formula	space group	method	remark	DFT-r2SCAN reaction barrier for H₂ dissociation from the adsorbed molecular precursor [eV]	Ea(H₂(g) dissociative adsorption, r2SCAN) [eV]	r2SCAN energy of H₂ fragments coadsorbed on neighboring sites [eV]	r2SCAN transition-state energy for H₂ dissociation [eV]
monoclinic Y₅HfN₆(131) slab	C2/m	DFT (r2SCAN)	on (131), next to N and Y	0.35	0.237	-0.17	0.24